rev-vdW-DF2 predicts that tetragonal Ba3PbO4 (barium lead oxide) [P4mm] (remark: doubtful: the cell and its end members may not have kept one structure) has a mixing energy relative to PbO and BaO in the P4/nmm structure of -3.858 meV per atom.